CeGa2 (space group P6/mmm, No. 191)
functional: DFT (r2SCAN)
elongation of the equilibrium shape: 1
flatness of the equilibrium shape: 1.05
mean surface energy of the equilibrium shape: 1.05 J/m²
formation energy of a 5 nm particle: -0.527 eV per atom
sphericity of the equilibrium shape: 0.91

Al2Ti5N3 (space group R-3m, No. 166)
functional: DFT (r2SCAN)
net magnetic moment: 0.00 μB/atom